First-principles data

Mg5S2Se2Te (space group R3m) / DFT (LDA) / calculated VBM–CBM gap: 1.28 eV